DFT results

Task: estimate the MACE-MPA-0 (machine-learned potential) result for Zr2TaVN4 (space group P3m1) (remark: without LO-TO splitting).
Answer: highest-frequency Γ mode without LO–TO splitting 626 1/cm